Calculated properties

We ran PET-OMat-S+D3(BJ) (machine-learned potential) on neutral V_Se (next to 3 Hf) in HfZrSe₄ (space group P3̄m1, no. 164) (24-atom host supercell, chemical potentials taken from the elemental phases) and found that its energy of formation is 3.66 eV.
We ran GGA-PBE on neutral Cᵢ in HfZrMo₄ (space group F4̄3m, no. 216) (24-atom host supercell, chemical potentials taken from the elemental phases) and found that its energy of formation is 1.09 eV.
When neutral Ag_Pd in Ag₂PdO₂ (space group Immm, no. 71) (35-atom host supercell, chemical potentials taken from the elemental phases) is calculated with r²SCAN, the energy of formation is 1.03 eV.
We ran revPBE on neutral P_Al in GaAlP₂ (space group P4̄m2, no. 115) (32-atom host supercell, chemical potentials taken from the elemental phases) (remark: doubtful: it includes the strain energy of another functional's geometry) and found that its energy of formation is 3.23 eV.
We ran SevenNet-l3i5+D3(BJ) (machine-learned potential) on a neutral O vacancy (next to 1 Si) in Mg2TiSiO6 (space group Cm) (30-atom cell, from the pure elements) and found that its energy of formation is 6.14 eV.
We ran GGA-PBE on a neutral C vacancy in CdZnC4N4S4 (space group I-4) (28-atom cell, from the pure elements) (remark: doubtful: it includes the strain energy of another functional's geometry) and found that its energy of formation is 1.85 eV.
When neutral In_Sb (site 4 of 6) in In₅Al₃P₂Sb₆ (space group Pm, no. 6) (32-atom host supercell, chemical potentials taken from the elemental phases) is calculated with GGA-PBEsol (remark: doubtful), the energy of formation is 1.42 eV.
When a neutral Hf-on-Zr antisite (site 2 of 2) in HfZr3O8 (space group Pmm2) (24-atom cell, from the pure elements) is calculated with PET-OMat-S (machine-learned potential), the energy of formation is -0.26 eV.